First-principles data

| compound | space group | system | theory | net spin moment of the cell [μB] | largest spin moment on one atom [μB] |
|---|---|---|---|---|---|
| Sr2TeBr2 | No. 166 | neutral tellurium-on-bromine antisite, 35 atoms per supercell | r2SCAN+D3(BJ) | 1 | 0.624 |